Simulation summary

| formula | space group | method | remark | formation energy [eV/atom] | experimental value |
|---|---|---|---|---|---|
| Ba3Se2Te | P-3m1 | PET-OMAD-S (machine-learned potential) | - | -1.93 | - |
| Li2RaSnSe4 | I-42m | PBEsol | - | -1.14 | - |
| KRbSe | F-43m | BEEF-vdW | - | -1.11 | - |
| GeSi7Sn2 | Imm2 | PET-OMAD-S (machine-learned potential) | - | 0.09 | - |
| CaLa2Mg | P4mm | LDA | doubtful: it includes the strain energy of another functional's geometry | 0.02 | - |
| Au2GaMn | Fm-3m | r2SCAN+rVV10 | - | -0.24 | - |
| AlTaY | P4/nmm | r2SCAN | - | -0.25 | - |
| N3Nb2Ta | Imm2 | r2SCAN | doubtful: two programs disagree under PBEsol | -1.30 | - |
| Al4InPSb4 | R3m | LDA | - | -0.20 | - |
| TiMoGe2Si2 | Amm2 | PBEsol | - | -0.41 | - |
| Au2ScTi | Pmma | PBEsol | - | -0.59 | - |
| LiMgP | P63mc | r2SCAN | - | -0.81 | - |
| stibnite (S3Sb2) | Pnma | rVV10 | - | -0.40 | formation enthalpy -36 kcal/mol (298 K) |
| CSiSn | Imm2 | SevenNet-l3i5 (machine-learned potential) | - | 0.54 | - |
| ZrNbAl6 | Cmmm | r2SCAN | - | -0.48 | - |
| CuPPtSe2 | Cmc21 | PET-OMAD-S (machine-learned potential) | - | -0.40 | - |
| AsMg4N6P | Cm | RPA@r2SCAN | - | -0.85 | - |
| Y2LuF3Br6 | C2/m | r2SCAN+rVV10 | - | -3.04 | - |
| Al3PSb2 | P3m1 | LAK | doubtful: it includes the strain energy of another functional's geometry | -0.31 | - |
| C4Ti2WZr | R3m | HSE06 | doubtful: it includes the strain energy of another functional's geometry | -0.74 | - |
| AlCaO5Ta | C2/c | MACE-MPA-0 (machine-learned potential) | - | -3.23 | - |
| Ge3PtSr | I4mm | MS2 | doubtful: it includes the strain energy of another functional's geometry | -0.66 | - |
| CuRh2Sn | P4/mmm | LDA | - | -0.20 | - |
| CN3TiW3 | P-6m2 | PET-OMAD-S (machine-learned potential) | - | -0.81 | - |